Simulation summary

1. AgTaS3 (No. 63), at 300 kelvin: r2SCAN median mean free path of heat-carrying phonons 14 nm, median speed of heat-carrying phonons 2.2 km/s, median heat-carrier lifetime 6.1 ps